Calculated properties

At the r2SCAN+rVV10 level, 5-atom Re cluster on the Al(111) surface (lowest flat-lying form) (remark: the flat form may be barely stable, or a saddle) shows a shortest Re-Re distance within the cluster of 2.38 Å, a shortest distance to a surface Al atom of 2.41 Å, a net Hirshfeld spin moment on the cluster of 1.1 μB and an adhesion energy against the free cluster frozen in this shape (positive if bound) of 14.30 eV.
At the r2SCAN+rVV10 level, a supported Re_5 cluster on bare GaN(10-10) (lowest flat-lying form) shows a shortest Re-Re distance within the cluster of 2.17 Å, a shortest distance to a surface N atom of 1.93 Å, a net Bader charge on the cluster of 1.38 e, a net Hirshfeld spin moment on the cluster of 0.5 μB and an adhesion energy against the free cluster frozen in this shape (positive if bound) of 12.92 eV.